Simulation summary

- amorphous In-Ga-Zn oxide (In:Ga:Zn = 3:1:1), O atom (bonded to 4 In; 3.39 Å from the defect) at interstitial H (charge +1; as a hydroxyl; nearest metals Zn at 2.4 Å, In at 2.6 Å, Ga at 2.7 Å, In at 3.1 Å and In at 3.1 Å): LAK on r2SCAN geometries (remark: such values missed their lab check; a learned potential made the glass) electric quadrupole coupling constant C_Q of the O-17 nucleus -1.85 MHz
- BH2F adsorbed on Rh(111): detailed balance with unit sticking on optB88-vdW//rev-vdW-DF2 (remark: the same calculation in rev-vdW-DF2 missed its lab check on binding energies; some starts fell apart, so it may be short-lived) log10(kd/s⁻¹) for desorption at 200 °C 12.4, log10(kd/s⁻¹) for desorption at 300 °C 12.4, log10(kd/s⁻¹) for desorption at 400 °C 12.4
- bare Cu2O(111), reaction Cu(acac)* + H* (on O) → Cu vacancy holding 1 H + Cu(acac)(g) at a top Cu atom (originally bonded to 1 O), 1.24 nm² cell: rev-vdW-DF2//r2SCAN+rVV10 (remark: not checked against measurements; its electronic state is in doubt) energy change on desorption of the etch product 2.52 eV
- amorphous InGaZnO4, O atom (bonded to 1 In, 1 Ga and 1 Zn; 1.95 Å from the defect) at an O vacancy holding two H (charge +2; as one H on metal and a hydroxyl; the missing O was bonded to 3 In and 1 Zn; nearest metals In at 1.8 Å, Zn at 2.0 Å, In at 2.4 Å, In at 2.6 Å and Ga at 3.5 Å): HSE06 on r2SCAN geometries (remark: such values missed their lab check; a learned potential made the glass; includes a lasting rearrangement of the glass) electric quadrupole coupling constant C_Q of the O-17 nucleus 3.17 MHz
- bare (111)-oriented iridium surface, Si atom (in C6H18N3Si; bonded to 3 N, and to Ir of the surface) of reacted SiH(NMe2)3 (split into C6H18N3Si (on Ir) and H (on Ir)), coverage 0.98 per nm²: RPBE ΔSCF on r2SCAN+rVV10 geometries (remark: not checked against measurements; other products may be lower) core-level Si 2p3/2 binding-energy shift (relative to Si bonded to H and 3 N in gaseous SiH(NMe2)3, after adding the adsorbate-free surface's work function) 0.20 eV
- β-Si3N4(0001) with 6.0 OH and 6.0 NH per nm², reaction N-H* + Mo(NMe2)4 → N-Mo(NMe2)3* + HNMe2 (Mo(NMe2)4 = tetrakis(dimethylamido)molybdenum), 1.50 nm² cell, gas at 10 Pa: transition-state theory on r2SCAN+rVV10 (remark: this method missed its lab check on sticking probabilities; a higher saddle may lie on the way; an unconfirmed saddle; its electronic state is in doubt; the slab has a lower form; with estimated vibrations) log10(ν / s⁻¹) of the reaction out of the adsorbed state at 250 °C 9.9, decadic logarithm of the rate coefficient in s⁻¹ for reaction out of the adsorbed state at 250 °C -2.5
- RhAl (Pm-3m), free-standing 1.89 nm thick (110) film, 9 atomic layers: RPBE on rescaled r2SCAN geometries (remark: not checked against measurements) E − E_bulk per atom at 0 K 0.143 eV per atom, surface excess energy based on nominal area at 0 K 1.60 J/m²
- bare, unpassivated NiSi(010) (space group No. 62, Pnma setting, b shortest), Cl atom (bonded to B) of intact adsorbed BCl3, coverage 0.89 per nm²: r2SCAN ΔSCF on r2SCAN+rVV10 geometries (remark: not checked against measurements; the thin slab distorts; the surface is metastable, as it has a lower form; at best metastable, as a reacted form is lower) ΔBE(Cl 2p3/2) vs. Cl bonded to B in BCl₃(g) (adsorbate-free surface work function Φ added) -2.91 eV, Cl 2p3/2 initial-state shift vs. B-bound Cl in BCl₃(g), adsorbate-free surface work function added -0.77 eV, Cl 2p3/2 core-level shift minus its initial-state part, both relative to Cl bonded to B in gas-phase BCl₃ and with the adsorbate-free surface work function added -2.14 eV
- bare, unpassivated (001) surface of the C54 polymorph of TiSi₂, O atom (bonded to H and C, and to Ti of the surface) of intact adsorbed MeOH, coverage 0.64 per nm²: RPBE ΔSCF on r2SCAN+rVV10 geometries (remark: its lab check passed, but had no case like this; the thin slab distorts; the surface is metastable, as it has a lower form) O 1s BE (vs. EF, one-point calibration to experiment) 534.20 eV
- SiH₂I₂ on am-SiO₂ with a surface OH concentration of 4.1×10¹⁴ cm⁻², coverage 0.69 per nm², intact: RPBE-D3//r2SCAN+rVV10 (remark: the same calculation in r2SCAN+rVV10 missed its lab check; one small patch, and a learned potential made the glass; the surface is metastable, as it has a lower form) E_slab+ads − E_slab − E_ads,free -0.71 eV
- gas-phase dissociation TiF(NMe2)⁻ → Ti(NMe2)⁻ + F: ωB97M-V//ωB97X-D3(BJ) (remark: not checked against measurements) E_diss at 0 K 6.38 eV
- anatase titanium dioxide (#141), Cu dopant on a Ti site (Cu_{Ti}), charge 0, spin 3/2, about C2v symmetry, nucleus: O with 2 Ti at 1.92 Å and 1 Cu at 1.97 Å, 1.97 Å from the atom with the most spin: HSE06 hybrid DFT (remark: a lower, rearranged state exists; the sign means little, as η is near 1) electric quadrupole interaction constant eQV_zz/h of O-17 -3.95 MHz, EFG asymmetry (Vxx − Vyy)/Vzz 0.97
- reaction SiHCl₂I(g) + e⁻ → SiHClI⁻(g) + Cl(g): PBE0-D3(BJ)//ωB97X-D3(BJ) (remark: not checked against measurements) thermodynamic threshold (T = 0 K) 2.01 eV
- wurtzite aluminum nitride, Li–H complex (Li_{Al}–Hᵢ), in its lowest form at each charge: r2SCAN meta-GGA (remark: not checked against measurements) P_min (q = 0), lowest principal value of the elastic dipole tensor Pij (P > 0 for expansion) 5.0 eV, middle principal value of the elastic dipole tensor Pij at q = 0 (positive = expands the crystal) 8.3 eV, elastic dipole tensor, max. principal value (q = 0, > 0 for expansion) 9.1 eV
- the gas-phase dissociation CoI3 → CoI2 + I: ωB97M-V//ωB97X-D3(BJ) (remark: not checked against measurements; unsure, as CCSD(T) disagrees) ΔE_diss(0 K) 0.50 eV
- dissociation of adsorbed CHCHCCHCHO into adsorbed CCHCCHCHO and H on Ru(0001): RPBE//rev-vdW-DF2 (remark: not checked against measurements) surface reaction energy ΔE, each adsorbate in its own cell -0.21 eV